BEEF-vdW on rev-vdW-DF2 geometries gives an ordered monolayer of the phosphonic acid C11H25O3P (R-PO(OH)2 → RPO3H* + H*, R = undecyl, H* on a surface anion) on clean wurtzite ZnO(10-10) slab (remark: not checked against measurements; a small difference, which magnifies errors; at one density or more, protons moved, so the layer isn't quite the equation's product) a ΔE per added molecule (2.39 → 2.98 molecules/nm², ΔE < 0 favorable) of -3.0 eV.